| Crystal | System | Functional | Remark | Nuclear quadrupole coupling constant C_Q of ¹⁷O [MHz] | Asymmetry parameter η of the electric field gradient tensor |
|---|---|---|---|---|---|
| InGaZnO<sub>4</sub> (amorphous, low density, 4.75 g/cm³) | O atom (neighbours Zn at 1.85 Å (which has 3 O), Zn at 1.93 Å (4 O), In at 2.04 Å (4 O); 2.91 Å from the defect) at an O vacancy (charge 0; the missing O was bonded to 1 In and 1 Ga; nearest metals In at 1.6 Å, Ga at 1.6 Å, In at 3.2 Å, Zn at 3.6 Å and Ga at 3.8 Å) | HSE06 on r2SCAN geometries | such values missed their lab check; a learned potential made the glass | 5.44 | 0.35 |